First-principles data

## rhombohedral ZnCd6S4Se3 in R3m, Sb on the S site (site 3 of 4), 1 in every 12 substituted
AM05 results
remark: doubtful: the moment doesn't fit the electron count, so bands are partly filled on this k-mesh
M_tot per cell: 0.747 Bohr magnetons
largest local spin magnetic moment μ_spin: 0.337 Bohr magnetons

## tetragonal CuFe4Hf5 in P4/mmm, (110) slab, film 8.7 angstroms in thickness
HISS results
magnetic moment: 0.41 Bohr magnetons per atom

## monoclinic ordered In0.375Ga0.625P0.875As0.125 in Cm, neutral missing P atom (site 4 of 7), 32-atom simulation cell
HLE16 results
theoretical maximum bandgap in the neighbourhood of the Fermi energy: 0.741 eV
theoretical energy gap between occupied and unoccupied states: 0.000 eV

## tetragonal GaPdRuHf in I-4m2, Zr on the Hf site, 1 in every 8 substituted
HSE06 results
density of states within about 0.4 eV of the Fermi energy: 0.223 states/eV per atom